Formula & Symmetry & System & Method & E_vac − EF [eV] \\
\hline
LaPt2Ge2 & P21/c & (100) surface, ending in La over Pt & r2SCAN & 2.4 \\
orthorhombic scandium zirconium nitride Sc3ZrN4 (201) & Cmmm & Sc3ZrN4 termination above Sc3ZrN4 & r2SCAN & 2.3 \\
HfTi2Mn & Immm & (011) surface, ending in Ti over Mn & r2SCAN & 3.3 \\
hexagonal vanadium iron boride VFeB (11-21) & P-62m & FeB termination above V & r2SCAN & 4.7 \\
Zr6Pd7Al16 & Fm-3m & (100) surface, ending in 4 Al over Zr4Pd3 & r2SCAN & 4.3 \\
hexagonal europium zinc silicide EuZnSi (0001) & P63/mmc & ZnSi termination above Eu & r2SCAN & 4.8 \\
orthorhombic Ca2NiRhSn4 intermetallic & Amm2 & (001) slab, Ca termination above 2 Sn and Rh & r2SCAN & 2.8 \\
hexagonal TiPtAl intermetallic & P63/mmc & (10-12) slab, PtAl termination above 2 Ti & r2SCAN & 4.3 \\
tetragonal barium copper germanide BaCu9Ge4 (110) & I4/mcm & CuGe termination above 2 Cu & r2SCAN & 4.6 \\
monoclinic cerium thulium sulfide Ce4Tm11S22 (001) & C2/m & a half-occupied layer of S termination above S and S & r2SCAN & 4.2 \\
Sc2WMn3 & C2/m & (001) surface, ending in Sc over WMn2 & r2SCAN & 2.6 \\
cubic Hf4CN3 (210) & Pm-3m & a half-occupied layer of Hf2N2 termination above Hf2CN & r2SCAN & 2.8 \\
NdOs4B4 & P42/n & (100) surface, ending in B over B and Os & r2SCAN & 5.1 \\
Ba2LaFe3O9 & P-3m1 & (01-12) surface, ending in half a plane of O over BaFeO & r2SCAN & 4.4 \\
LaMnCoGe2 & I-4m2 & (103) surface, ending in half a plane of Mn over Ge & r2SCAN & 3.7 \\
cubic strontium molybdate(IV) & - & (210) slab, MoO1.5 (out of MoO2) termination above SrO & r2SCAN & 3.2 \\
CaMg4Si3 & P4/mmm & (100) surface, ending in CaMg2Si over Mg2Si2 & r2SCAN & 3.6 \\
NaCl-type zirconium monoarsenide (100) & - & ZrAs termination above ZrAs & r2SCAN & 3.8 \\
TiNb3S6 & P6322 & (10-11) surface, ending in S over Nb, S, S, Nb, S, S, Nb, S and Ti & r2SCAN & 4.5 \\
monoclinic lanthanum silver fluoride LaAg2F6 (20-1) & C2/m & F termination above Ag, F and F & r2SCAN & 6.5 \\
tetragonal Ta3Pd2 intermetallic & I4/mmm & (103) slab, Ta termination above Pd & r2SCAN & 4.0 \\
U3Si & I4/mcm & (110) surface, ending in U over 2 Si & r2SCAN & 3.3 \\
SrCa2YS4 & P2/m & (100) surface, ending in half a plane of Ca over 2 S & r2SCAN & 3.0 \\
Y5Ge3C & P63/mcm & (10-12) surface, ending in Ge over Y & r2SCAN & 3.5 \\
tetragonal U2SbN2 (103) & I4/mmm & N termination above U2Sb & r2SCAN & 3.9 \\
cubic Y6Pt13Al4 intermetallic & Im-3m & (110) slab, a half-occupied layer of Al termination above Pt & r2SCAN & 4.1 \\
tetragonal Cu3Al intermetallic & I4/mmm & (001) slab, 2 Cu termination above CuAl & r2SCAN & 4.3 \\
tetragonal zirconium tantalum nitride ZrTa2N (100) & P4/nmm & ZrTa2N termination above ZrTa2N & r2SCAN & 3.6 \\
monoclinic Y5Ir2 intermetallic & C2/c & (100) slab, Y termination above Ir & r2SCAN & 2.8 \\
orthorhombic scandium platinum phosphide ScPtP (210) & Pnma & P termination above Sc & r2SCAN & 4.0 \\
tetragonal scandium chromium silicide Sc2Cr3Si4 (001) & P41212 & Cr termination above Sc & r2SCAN & 3.7 \\
tetragonal Ba9In4 intermetallic & I4/m & (110) slab, Ba termination above Ba & r2SCAN & 2.2 \\